DFT results

* C<sub>11</sub>H<sub>8</sub>BrNO<sub>3</sub> in P-1: r2SCAN + spin-orbit coupling r2SCAN E<sub>g</sub> w/ SOC 1.57 eV